DFT results

- diamond cubic Si in Fd-3m, Bi on Si's site next to Bi on Si's site, net spin 0 μB at charge +2 and 1 μB at charge +1: HISS + one-dimensional multiphonon theory with HSE06 coupling (remark: one charge is never the lowest (negative U); the pair isn't bound at some charges; from an extrapolated curve; other routes probably dominate; such values missed their lab check badly, and real capture can be far faster) electron trapping cross-section at 300 K, direct multiphonon mechanism, trap charge +2 before capture 1.2e-23 cm²
- corundum (Al2O3), substitutional mercury on the aluminum site, net magnetization 0 μB (q = -1), 1 μB (q = -2): r²SCAN + one-dimensional multiphonon theory with HSE06 coupling (remark: from an extrapolated curve; such values missed their lab check badly, and real capture can be far faster) electron trapping cross-section at 300 K, direct multiphonon mechanism, trap charge -1 before capture 2.6e-16 cm²
- α-GaN, substitutional scandium on the gallium site paired with substitutional lithium on the gallium site, net magnetization 2 μB (q = 0), 1 μB (q = -1): HISS + one-dimensional multiphonon theory with HSE06 coupling (remark: the spin is unsure; from an extrapolated curve; near or past the s-wave limit, so it only shows fast capture; such values missed their lab check badly, and real capture can be far faster) direct MPE hole capture cross section at 300 K (initial charge -1) 2.3e-13 cm²
- rutile TiO2, substitutional magnesium on the titanium site, net magnetization 1 μB (q = -1), 0 μB (q = -2): HSE06 + one-dimensional multiphonon theory (remark: one charge is never the lowest (negative U); depends on the cell's size; the host also self-traps holes; from an extrapolated curve; other routes probably dominate; such values missed their lab check badly, and real capture can be far faster) direct MPE hole capture cross section at 300 K (initial charge -2) 9e-17 cm², direct MPE hole capture cross section at 150 K (initial charge -2) 1.4e-18 cm², direct MPE hole capture cross section at 450 K (initial charge -2) 5.3e-16 cm², direct multiphonon hole capture coefficient at 300 K for the defect in charge state -2 6.5e-10 cm³/s, apparent activation energy Eσ for hole capture at charge -2, from the cross-section near 300 K 0.13 eV
- monoclinic ZrO2 in P21/c, Ti on Zr's site, net spin 2 μB at charge +2 and 1 μB at charge +1: HISS + one-dimensional multiphonon theory with HSE06 coupling (remark: the same atoms are lower as another defect; the host also self-traps holes; from an extrapolated curve; such values missed their lab check badly, and real capture can be far faster) direct MPE hole capture cross section at 300 K (initial charge +1) 6.8e-18 cm²
- 2H-AlN, substitutional chlorine on the nitrogen site, spin state with total moment 1 μB for defect charge +1 and 0 μB for defect charge 0, metastable form of the defect at charge 0: HISS + one-dimensional multiphonon theory with HSE06 coupling (remark: near or past the s-wave limit, so it only shows fast capture; such values missed their lab check badly, and real capture can be far faster) electron trapping cross-section at 300 K, direct multiphonon mechanism, trap charge +1 before capture 8.9e-13 cm²
- β-Si3N4, nitrogen vacancy defect paired with substitutional titanium on the silicon site, nitrogen site having 3 silicon neighbours, mean distance 1.73 Å, excess of spin-up over spin-down worth 0 μB at charge +3 and 1 μB at charge +2, charge +3 relaxed to a metastable form: HISS + one-dimensional multiphonon theory with HSE06 coupling (remark: one charge is never the lowest (negative U); the repulsion is overstated; depends on where the coupling is taken; such values missed their lab check badly, and real capture can be far faster) direct MPE hole capture cross section at 300 K (initial charge +2) 4e-24 cm²
- 4H-SiC, silicon vacancy defect paired with substitutional scandium on the silicon site, kk configuration on Si sites, total magnetic moment 1 μ_B for q = 0 and 2 μ_B for q = -1: r²SCAN + one-dimensional multiphonon theory with HSE06 coupling (remark: the same atoms are lower as another defect; the spin is unsure; may be a broken-symmetry spin state; such values missed their lab check badly, and real capture can be far faster) electron trapping cross-section at 300 K, direct multiphonon mechanism, trap charge 0 before capture 6.6e-24 cm²
- InGaZnO4 in P2/m, Al on Zn's site next to a vacancy of Zn, with its cations ordered, net spin 1 μB at charge +2 and 0 μB at charge +1: DD-r²SCAN + one-dimensional multiphonon theory with HSE06 coupling (remark: one charge is never the lowest (negative U); other routes probably dominate; such values missed their lab check badly, and real capture can be far faster) electron trapping cross-section at 300 K, direct multiphonon mechanism, trap charge +2 before capture 5.1e-16 cm²
- monoclinic HfO2 in P21/c, oxygen vacancy defect paired with substitutional yttrium on the hafnium site, oxygen site having 3 hafnium neighbours, mean distance 2.08 Å, excess of spin-up over spin-down worth 0 μB at charge +1 and 1 μB at charge 0, charge 0 relaxed to a metastable form: r²SCAN + one-dimensional multiphonon theory with HSE06 coupling (remark: the host also self-traps holes; other routes probably dominate; such values missed their lab check badly, and real capture can be far faster) direct MPE hole capture cross section at 300 K (initial charge 0) 1.9e-23 cm²
- α-quartz SiO2 in P3221, oxygen vacancy defect paired with substitutional fluorine on the oxygen site, spin state with total moment 1 μB for defect charge 0 and 0 μB for defect charge -1, metastable form of the defect at charge 0: HISS + one-dimensional multiphonon theory with HSE06 coupling (remark: it has rearranged away from the named sites; one vibration describes it poorly; from an extrapolated curve; other routes probably dominate; such values missed their lab check badly, and real capture can be far faster) direct MPE hole capture cross section at 300 K (initial charge -1) 1.2e-21 cm²
- tetragonal SrTiO3, substitutional copper on the titanium site, net magnetization 2 μB (q = -1), 1 μB (q = -2): DD-r²SCAN + one-dimensional multiphonon theory with HSE06 coupling (remark: depends on the cell's size; may include a distortion of the host itself; from an extrapolated curve; depends on where the coupling is taken; such values missed their lab check badly, and real capture can be far faster) electron trapping cross-section at 300 K, direct multiphonon mechanism, trap charge -1 before capture 1.6e-18 cm²